Formula	System	Theory	Result
Cd-substituted polar orthorhombic Hf₀.₅Zr₀.₅O₂ with Cd on 6.25% of cation sites and 3.12% of the O sites vacant to compensate it	fully relaxed Hf₁₅Zr₁₅Cd₂O₆₂ supercell, one special quasi-random structure	r²SCAN+rVV10	average Born effective charge of Cd 2.46 e; average Born effective charge of Hf 5.20 e; average Born effective charge of Zr 5.29 e; average Born effective charge of O -2.62 e
O-deficient, Cd-doped monoclinic HfO₂ (P21/c), 9.38% of cation sites holding Cd and 4.69% of O sites empty for charge neutrality	fully relaxed Hf₂₉Cd₃O₆₁ supercell, one special quasi-random structure	r²SCAN+rVV10	average Born effective charge of Cd 2.45 e; average Born effective charge of Hf 5.07 e; average Born effective charge of O -2.53 e